First-principles data

We ran HSE06 on the (Mo_In–Ga_In) defect complex in c-In₂O₃ (charge +2, spin 1/2, on the In site with 6 O at a mean 2.19 Å and the In site with 6 O at a mean 2.19 Å, about C1 symmetry, nucleus: In with 6 O at 2.15 to 2.35 Å, 3.36 Å from the atom with the most spin) and found that its indium-115 quadrupole coupling constant eQV_zz/h is 207 MHz, its η is 0.32, its spin density integrated over the atom's Voronoi cell is 0.003 electrons, its net s-electron spin within the atom's projector augmented-wave sphere is 0.002 electrons and its site-projected net spin of p character (PAW sphere) is 0.001 electrons.